First-principles data

compound & space group & method & remark & harmonic average of the effective mass of holes over crystal directions [m_0] \\
\hline
orthorhombic ZnBeS$_2$ & Pmc2$_1$ & GLLB-SC & - & 0.634 \\
tetragonal KRbH$_2$Cl$_4$ & I422 & DFT (PBEsol) & doubtful & 1.397 \\